[r2SCAN meta-GGA] amorphous Si0.6Nd0.4O1.1N0.47/4H-SiC gate stack (remark: a learned potential made the glass): dielectric film density = 4.51 g/cm³, relative permittivity of the insulating film at optical frequencies = 3.50
[HSE06 + SOC] CdS0.375Se0.5625Te0.0625/CdSe on a (001) ZnTe substrate: electron barrier from CdS0.375Se0.5625Te0.0625 into CdSe = -0.0477 eV, hole barrier from CdS0.375Se0.5625Te0.0625 into CdSe = 0.00139 eV, calculated bandgap of CdS0.375Se0.5625Te0.0625 = 1.43 eV, calculated bandgap of CdSe = 1.38 eV
[r²SCAN+rVV10] KCl(100)/CdZnTe2(001) [zincblende (100)] interface: interfacial work of separation = 0.326 J/m2, closest atomic contact across the interface = 2.50 Å, interface dipole = -1.26 eV
[r²SCAN+rVV10] MgGeN2(010)/TiO2(112) [I41/amd] interface: interfacial work of separation = 2.17 J/m2, closest atomic contact across the interface = 1.78 Å, interface dipole = -1.66 eV
[r²SCAN+rVV10] Mo(110)/YTaO4(010): interlayer distance at the interface = 1.93 Å
[r²SCAN+rVV10] Sr(0001)/LaMg2(111) interface: interfacial work of separation = 1.23 J/m2, closest atomic contact across the interface = 3.34 Å, work function of Sr minus that of LaMg2 = -0.905 eV
[r²SCAN+rVV10 with HSE06 band edges] ferroelectric orthorhombic ZrO2(100)/SrSb2O6(10-12) heterointerface: hole barrier from ZrO2 into SrSb2O6 = -0.478 eV, electron barrier from SrSb2O6 into ZrO2 = 0.168 eV
[r²SCAN+rVV10] Fm-3m Cu(100) on Fm-3m Ir(100), fit 2: interfacial work of separation = 4.42 J/m2, closest atomic contact across the interface = 2.41 Å, work function of Cu minus that of Ir = -1.15 eV